When an In atom (bonded to 7 O; to 6 O without the defect; 3.08 Å from the defect) at interstitial H (charge -1; as a hydroxyl; nearest metals In at 2.4 Å, Zn at 2.5 Å, Ga at 2.6 Å, Zn at 2.9 Å and In at 3.0 Å) in InGaZnO4 (amorphous) is calculated with r²SCAN (remark: not checked against measurements; a learned potential made the glass; the structure isn't a minimum in HSE06; it may ionize in a larger cell; metals trap two of the electrons, and in HSE06 such forms are almost never as stable as charge +1; without the cell's charged background, about 0.2 eV higher per unit of positive charge; with the core hole its sign may differ), the In 1s binding energy shift in the initial-state approximation, relative to the In mean in the pristine film is 0.17 eV and the initial-state contribution to the In 1s binding energy shift, referenced to the same atom with no defect present is 0.50 eV.